DFT results

gas-phase reaction Sc(OEt)3 + H2O → Sc(OH)(OEt)2 + EtOH
functional: transition-state theory on ωB97M-V//PBE0-D3(BJ)
remark: not checked against measurements; the saddle lies below the separated products; the reactants first form a complex; the barrier from the reactants' complex may be much higher; at the collision or kT/h limit
log10 of the pseudo-first-order rate coefficient (s⁻¹) at 200 °C under 100 Pa of the co-reactant: 7.0